compound & symmetry & system & method & remark & result \\
\hline
NiSi & Pnma, no. 62 & randomly distributed Zn_Si substitutional defects, Si-site fraction 24%, overall site fraction 12.0/100 & DFT (PBEsol) & a cell changed shape, which a film might not allow & shortest distance from Zn to the nearest Zn 2.52 Å; shortest distance from Zn to the nearest Si 2.46 Å; shortest distance from Zn to the nearest Ni 2.30 Å; shortest distance from Si to the nearest Si 2.51 Å; shortest distance from Si to the nearest Ni 2.19 Å; shortest distance from Ni to the nearest Ni 2.45 Å \\
near-interface Ga dangling bond backed by three N, Si3N4 on the polar faces of GaN & - & 0.6 Å into the GaN from interface 1, the Ga face, (0001), of GaN against Si3N4, total charge 0, reaction: Ga• + HF → Ga-F + H & r²SCAN+rVV10 & one path at one site in one model; the released atom ends up bonded, not free; an end point may not be fully relaxed; more than one step, with one saddle converged; not checked against measurements & forward barrier 0.05 eV \\
a free-standing (101) film of 6 cation layers cut from tetragonal (P42/nmc) Hf0.5Zr0.5O2 & - & indexed on a 3.6 × 3.6 × 5.2 Å cell, Hf and Zr in alternate planes, bare, doped with 2 Dy for Hf and 1 O vacancy per 45 Å² cell, dopants in the outermost cation layer & PBEsol on r²SCAN+rVV10 geometries & not checked against measurements; the doped film is only metastable & solution energy (taking up bixbyite Dy2O3 and giving off monoclinic HfO2) -0.779 eV per Dy; change on doping in the vacuum-level step (face near the dopants minus far face) -0.14 eV \\
lone cesium atom on a free-standing one-layer 1T-TiS2 membrane with one missing S atom in the top face & - & adsorbed from above & r²SCAN+rVV10 & this method missed its lab check & height above the sheet's mid-plane 3.21 Å \\
N penetration TS at ScSi(010) (Sc-terminated) & - & axes c < a < b, 1.7 N atoms/nm², between its most stable site on the surface and that up to 2.15 Å deep & rev-vdW-DF2 & - & height of N above the clean surface's top atoms -1.26 Å; distance from N to the nearest Si 1.74 Å; distance from N to the nearest Sc 1.98 Å; Bader charge of N -2.07 e \\
β-ZrF4(100) slab & - & top Zr atom (originally bonded to 6 F) carrying 1 acnac (the surface has 1 F fewer; acnac = 4-iminopent-2-en-2-olate), cell area 1.54 nm² & r²SCAN+rVV10 & - & Bader charge of the Zr atom 2.81 e; total Bader charge of the ligands -0.41 e; outward displacement of the Zr atom 0.07 Å; length of the Zr atom's shortest bond to the surface 2.08 Å; number of the Zr atom's remaining bonds to the surface 5 \\
Ir(111), with a quarter layer of O in fcc hollows (2×2) & - & band of the umbrella of CH3 bonded to C (mixed with the C-C stretch of CH bonded to two C and Ru; bend of CH bonded to two C and Ru; one mode per cell) at the reacting site after the step Ru(EtCp)2 → C14H17Ru* + H* (Ru(EtCp)2 dissociates at a C-H bond of an ethyl's CH3), simulation cell of 1.0 nm² & DFT (PBEsol) & such values missed their lab check in r2SCAN+rVV10; the product may have lower forms & harmonic wavenumber 1335 cm-1 \\
SiH2CH3 adsorbed on Si-terminated CoSi2(111) precovered with 9.9 Cl per nm² & - & 1.12 nm² cell & RPBE//rev-vdW-DF2 & the same calculation in rev-vdW-DF2 missed its lab check on clean surfaces; the surface itself rearranges; the layer rearranges into a higher form than its reference, and a lower one may exist; an adsorbed state may be short-lived; the layer has a lower arrangement that the search missed; may include a further rebuilding of the surface & formation energy (against CH4(g), SiH4(g) and H2(g)) 1.98 eV; change in adsorption energy from the clean surface (positive if weaker) 1.97 eV \\
bilayer of GaSe-type Ga2SSe (S-Ga-Ga-Se from the bottom) in AbbA CbbC stacking & - & stacking listed bottom to top, anions in uppercase & optB86b-vdW & not checked against measurements & valence band maximum relative to the vacuum above -5.597 eV; conduction band minimum relative to the vacuum above -3.946 eV \\
short-circuited W(110)/wurtzite Al0.67Sc0.33N(0001)/W(110) capacitor & - & 8 cation planes thick, ordered alloy with zigzag chains of the rarer cation, bcc W strained to fit the film, abrupt single-domain model, with 1/3 N removed for each outermost cation at its top interface, polarized toward the top interface, at the interface that the polarization points away from & r²SCAN+rVV10 & not checked against measurements & areal density of contacts from the film's Sc to the electrode's W 15.7 per nm²; shortest length of contacts from the film's Sc to the electrode's W 2.70 Å; mean length of contacts from the film's Sc to the electrode's W 3.31 Å \\
fluorinated m-ZrO2(-111) with 18.0 F/nm² & - & ligand transfer F* + AlCl(CH3)2 → Cl* + AlF(CH3)2, which hands Cl to a top Zr atom (originally bonded to 5 F and 3 O; already with 1 Cl in place of as many F), cell area 1.33 nm² & r²SCAN+rVV10 & not checked against measurements; the starting surface has a lower form; the surface is metastable, as it has a lower form & adsorption energy before reaction (negative if bound) -1.44 eV; reaction energy (from the separated reactants to the adsorbed products, before desorption) -0.95 eV \\
Nb2N & P-31m, no. 162 & bound O–vacancy pair, with the vacancy on the N site,, lowest-energy N site, O with 6 Nb neighbours, incl. vacancy formation energy, O from H2O with H2 as by-product, μ(N) from elemental N & r²SCAN+rVV10 on rescaled r²SCAN geometries & not checked against measurements & solution energy (without zero-point energy) 1.75 eV; solution energy (with zero-point energy from r2SCAN) 1.53 eV \\
α-Al2O3 & R-3c & vanadium (V, which isn't a vacancy) on Al's site, in its lowest form at each charge & DFT (r2SCAN) & the supercell may bias an open shell's anisotropy; not checked against measurements & slope of the formation energy with tensile biaxial strain in the (001) plane (charge 0) -118 meV/%; slope of the formation energy with tensile strain under uniaxial stress along [100] (charge 0) -42 meV/% \\
splitting of surface-bound NiCl2 into adsorbed NiCl and one chlorine adatom on the silicon-terminated (111) face of NiSi2 precovered with 15.6 nickel atoms per square nanometer & - & A = 1.15 nm² & RPBE//rev-vdW-DF2 & - & activation barrier from the adsorbed reactant 0.48 eV; reverse activation barrier from the separately adsorbed products 0.17 eV; energy of the transition state relative to the gas-phase reactant -2.05 eV \\
wurtzite GaN & P63mc, no. 186 & Li_Ga–Ca_Ga complex, charge -2, spin 1/2, about Cs symmetry, nucleus: N with 3 Ga at 1.88 to 1.89 Å and 1 Li at 2.00 Å, 3.11 Å from the atom with the most spin, mean of 2 alike & hybrid DFT (HSE06) & - & isotropic ¹⁴N hyperfine coupling a 2.44 MHz; axial ¹⁴N hyperfine coupling b (A∥ = a + 2b) 1.17 MHz; quadrupole coupling eQVzz/h of ¹⁴N -2.15 MHz; field-gradient asymmetry η 0.08; net spin on the atom (in its Voronoi cell) 0.019 electrons; net s spin on the atom (in its PAW sphere) 0.001 electrons \\
centrosymmetric orthorhombic Hf0.5Zr0.5O2 (Pbcn) & - & coherent with the (101) plane of the polar phase at +3% biaxial strain, in its own most stable orientation, one SQS supercell (Hf16Zr16O64) & r²SCAN+rVV10 & - & effective coordination number of Hf 5.8; mean bond length of Hf 2.080 Å; effective coordination number of Zr 5.8; mean bond length of Zr 2.094 Å; effective coordination number of O 2.9; mean bond length of O 2.087 Å \\
amorphous In-Zn oxide (In:Zn = 2:1) & - & Zn atom (bonded to 4 O; 3.49 Å from the defect) at interstitial H (charge -1; as a hydroxyl; nearest metals In at 2.6 Å, In at 2.8 Å, In at 2.8 Å, In at 2.8 Å and In at 3.2 Å) & LAK on r²SCAN geometries & such values missed their lab check; a learned potential made the glass; it may ionize in a larger cell; metals trap two of the electrons, and in HSE06 such forms are almost never as stable as charge +1; includes a lasting rearrangement of the glass & quadrupole coupling C_Q of ⁶⁷Zn 27.6 MHz \\
amorphous SiBCN with 8% H (modelled as Si28B24N54C8H10) & - & one NO molecule & r²SCAN+rVV10 & not checked against measurements; the glass is a bond-switching model; the search can miss sites where the gas takes an electron or reacts; for the intact gas, which may also react with the glass; in some cells counted from a lower form of the glass, or a structure isn't fully relaxed, or another electronic state may be lower & solution energy at the lowest site (from the free gas, negative if bound, median over 5 cells) -0.48 eV; solution energy at the lowest site with zero-point energy (from the free gas, negative if bound, median over 5 cells) -0.45 eV \\
free-standing TiO2(101) thin film (rutile, P42/mnm, 6 cation layers) & - & 2×1 (50 Å²), 1×[O ⟶ 2 Cl] on each face & one-shot HSE06 on r²SCAN+rVV10 orbitals and geometries & not checked against measurements; one-shot gaps come out too wide in this compound; the k-mesh can miss a band edge & electron affinity (mean of both faces) 4.88 eV; calculated band gap (counting any surface states) 3.93 eV \\
monoclinic HfO2 & P21/c, no. 14 & V_O–Ba_Hf complex, charge -3, spin 1/2, on the O site with 3 Hf at a mean 2.08 Å, about C1 symmetry, nucleus: Hf with 6 O at 2.02 to 2.32 Å, 3.25 Å from the atom with the most spin & DD-PBE0 on HSE06 geometries & - & net spin on the atom (in its Voronoi cell) 0.041 electrons \\
TaN(001)–amorphous Al2O3–TaN(001) junction with O added at an areal density of 4.8 nm⁻² & - & O atom (bonded to 1 Ta at 1.86 Å and 1 Al at 1.91 Å with an angle of 109°; bonded to the added Ta; 4.1 Å into the amorphous Al2O3 from the electrode's outer plane) at Ta on Al's site (2.4 Å into the amorphous Al2O3 from the electrode's outer plane) in a stack & r²SCAN ΔSCF & atoms' shifts narrowly missed their lab check; one small model of the interface; the stack has a lower, rebuilt form & core-level O 1s binding-energy shift (relative to the same atom without the defect) -0.21 eV \\
amorphous phase of In-Ga-Zn-O with 4:1:1 cation stoichiometry & - & O atom (bonded to 1 In, 1 Ga and 2 Zn; 3.11 Å from the defect) at an O vacancy (charge +2; the missing O was bonded to 2 In, 1 Ga and 1 Zn; nearest metals Zn at 2.2 Å, Ga at 2.3 Å, In at 2.5 Å, In at 2.5 Å and Ga at 3.2 Å) & DFT (r2SCAN) & such values missed their lab check; a learned potential made the glass; includes a lasting rearrangement of the glass; the sign means little, as η is near 1 & quadrupole coupling C_Q of ¹⁷O -2.86 MHz; field-gradient asymmetry η 0.98 \\
α-quartz SiO2 & P3221 & C on Si's site next to a vacancy of O, net spin 1 μB at charge +1 and 0 μB at charge 0, in a metastable form at charge +1 & HISS & one charge is never the lowest (negative U); this method missed its lab check & transition level above valence band (+1/0) 3.86 eV; transition level below conduction band (+1/0) 5.11 eV \\
interstitial Ir atom in organosilicate glass (SiCOH) with 25% CH2 bridges & - & cell average, taking the minimum-energy configuration from each cell & DD-PBE0 on r²SCAN geometries & not checked against measurements; the glass is a bond-switching model; an electronic state is unsure; this method may prefer other sites & transition level above valence band (+3/+2) 0.40 eV; transition level above valence band (+2/+1) 1.40 eV \\
Sn(allyl)Cl3 + e⁻ → SnCl3 + C3H5⁻ (gas phase) & - & - & CCSD(T)//ωB97X-D3(BJ) & not checked against measurements & thermochemical threshold energy at 0 K 1.87 eV \\
one NH3 molecule on free-standing monolayer hexagonal BN with a 13-atom nanopore (the three rings meeting at one B) whose 9 rim atoms each bear a single H & - & - & RPBE-D3(0) on r²SCAN+rVV10 geometries & r2SCAN+rVV10 missed its lab check on the few such cases measured; partly strain, at r2SCAN+rVV10's lattice constant; only a gas that has settled in a well meets a barrier & energy relative to the free gas (at the transition state for passing through) -0.294 eV \\
bare TiC(100) & - & ordered monolayer of the phosphonic acid C6H7O3P (R-PO(OH)2 → RPO3H* + ½ H2, R = phenyl), 3.06 molecules per nm², 2 per cell & BEEF-vdW on rev-vdW-DF2 geometries & not checked against measurements & reaction energy per molecule (from the uncoated surface and the gas, negative if favourable) -1.58 eV; work function of the uncoated surface 4.65 eV \\
yttrium-doped wurtzite AlN (8.33% of cation sites) & - & (0001) film, 0% biaxial strain, Al44Y4N48 SQS cell, homogeneous polarization switching via the h-BN-like structure & r²SCAN+rVV10 & - & spontaneous polarization (half the charge switched along c) 126.9 μC/cm²; mean travel of the anions relative to the cations 1.159 Å; effective charge of an anion over its travel -2.98 e \\
the aqueous oxidation of the Ge-Ge bond of GeH2(GeH3)-GeH3 (a cluster model of germanium) by HO2⁻ & - & 4 further explicit waters, etchant at 1 mol/L, one-step oxidation & ωB97M-V/SMD//B3LYP-D4 & this method missed its lab check; probably too high, as this functional overestimates saddles with a long O-O bond & Gibbs energy of the transition state relative to the separated reactants (2 Ge-O bonds form, Ge-Ge breaks, O-O breaks and H transfer, 25 °C) 123.4 kJ/mol \\
bare Si0.5Ge0.5(100) in the p(2×2) buckled-dimer reconstruction & - & C atom (in CH3In; bonded to 3 H and In) of reacted InMe3 (split into CH3In (on Ge and Si), CH3 (on Ge) and CH3 (on Si)), surface coverage 0.82 nm⁻² & r²SCAN+rVV10 & one random arrangement of the alloy; other products may be lower & bond length C-H 1.09 Å; bond length C-In 2.17 Å; height above the adsorbate-free surface's top heavy atom 2.4 Å \\
Si on C's site near the interface of nitrided SiO2 on the polar faces of 4H-SiC & - & 0.7 Å into the 4H-SiC from interface 1, the Si face, (0001), of 4H-SiC against nitrided SiO2, at a site bonded to 4 Si & TASK & one site in one model; includes a wider rearrangement of the stack; its rebonding leaves an atom further out short of a bond; not converged with the cell's size; the same calculation in HSE06 missed its lab check & effective correlation energy U (charge +3) -1.83 eV \\
amorphous In-Zn mixed oxide with a molar In-to-Zn ratio of 1:3 & - & O atom (bonded to 1 In and 3 Zn; 3.03 Å from the defect) at an O vacancy holding one H (charge -1; as H on metal; the missing O was bonded to 1 In and 3 Zn; nearest metals Zn at 1.5 Å, Zn at 1.9 Å, In at 2.2 Å, Zn at 2.7 Å and Zn at 2.9 Å) & HSE06 on r²SCAN geometries & such values missed their lab check; a learned potential made the glass; it may ionize in a larger cell; metals trap two of the electrons, and in HSE06 such forms are almost never as stable as charge +1; the sign means little, as η is near 1 & quadrupole coupling C_Q of ¹⁷O -2.92 MHz \\